Computed values

Crystal, Symmetry, Case, Functional, Result
Ba₄Au₃, C2/m, -, PBEsol, average DOS within approximately ±0.4 eV of the Fermi level 0.664 states/eV per atom; Hill-averaged shear modulus GH 8.64 GPa; E_VRH 22.86 GPa; Poisson's ratio (Voigt–Reuss–Hill average) 0.323; longitudinal sound velocity vl (polycrystalline) 2.204 km s⁻¹; transverse wave speed cT in a polycrystalline solid 1.127 km s⁻¹
ordered HfSe₁.₅Te₀.₅, C2/m, -, OFR2, average DOS within approximately ±0.4 eV of the Fermi level 0.142 states/eV per atom
ZrRuNiIn, F-43m, -, r2SCAN+SOC, average DOS within approximately ±0.4 eV of the Fermi level 0.647 states/eV per atom
Hf₂CoCu₃Al₂, P3m1, "neutral copper vacancy (VCu) (next to 3 Al, 1 Co, 3 Cu and 4 Hf), calculated in a cell of 32 atoms", HSE06, average DOS within approximately ±0.4 eV of the Fermi level 0.418 states/eV per atom